DFT results

crystal	system	functional	remark	mean bond length d_B–N over 3 bonds of the defect B that forms the shortest single B–N contact [Å]	mean B–N distance over 3 neighbors of the defect B with the longer nearest-N distance [Å]
wurtzite gallium nitride	B_Ga-B_Ga complex, C1 geometry, q = +1	HSE06 at r2SCAN's lattice	further local modes may be missing	1.524	1.629